First-principles data

Ca4Ga6O14(21-31) surface (R3m, no. 160)
functional: r2SCAN
surface energy: 1.13 J/m2

HgCuSiPS2(101) surface (P2_1, no. 4)
functional: r2SCAN
surface energy: 0.27 J/m2

SnZrZn12Ba12S28(211) surface (I4/m, no. 87)
functional: r2SCAN
surface energy: 0.52 J/m2

Ga2Zn7(0001) surface (P-31m, no. 162)
functional: r2SCAN
remark: perhaps lowered by a distortion
surface energy: 0.61 J/m2

sodium tantalate(01-12) surface (R-3c, no. 167)
functional: r2SCAN
surface energy: 1.07 J/m2

TaHg2Ga (P4/mmm), (111) surface
functional: r2SCAN
surface energy: 0.57 J/m2

Pa3CsO8(010) surface (Cmcm, no. 63)
functional: r2SCAN+rVV10
surface energy: 0.23 J/m2

Mg4Zn7Al10 (P-3), (01-11) surface
functional: r2SCAN
surface energy: 0.88 J/m2